LAK on r2SCAN geometries run on a-InGaZnO₄ (cooling rate 3 K/ps), In atom (neighbours O at 2.04, 2.09, 2.12, 2.17 and 2.22 Å; H at 2.45 Å; nearest metal Zn at 2.91 Å; 2.45 Å from the defect) at interstitial H (charge 0; as H on metal; nearest metals Zn at 1.7 Å, In at 2.4 Å, Ga at 2.5 Å, Ga at 2.6 Å and In at 3.0 Å) (remark: a learned potential made the glass; the isotropic part lacks core polarization; this form is never the stable one in HSE06) finished: ¹¹⁵In isotropic hyperfine coupling constant = -112 MHz, ¹¹⁵In hyperfine coupling tensor principal component (smallest in magnitude) = -109 MHz, ¹¹⁵In hyperfine interaction along the principal axis of second-strongest coupling = -110 MHz, largest-magnitude eigenvalue of the In-115 hyperfine matrix = -118 MHz